{"compound": "tetragonal Ca1 Ir2 Si2(105) surface", "space_group": "I4/mmm", "method": "r2SCAN", "E_surf [J m⁻²]": 1.60}
{"compound": "MnCr2Se2S2", "space_group": "F-43m", "method": "r2SCAN", "volume per atom [Å³/atom]": 20.0}
{"compound": "rhombohedral Cs1 O3 Sb1", "space_group": "R-3", "method": "r²SCAN with the gap of HSE06, with independent particles", "film k at 365 nm": 0.00, "refractive index n of the film at 365 nm": 1.85}
{"compound": "tetragonal Ba2 Cu3 Gd1 O6", "space_group": "P4/mmm", "method": "r²SCAN+U", "remark": "without LO-TO splitting", "highest-frequency Γ mode without LO–TO splitting [cm^-1]": 631}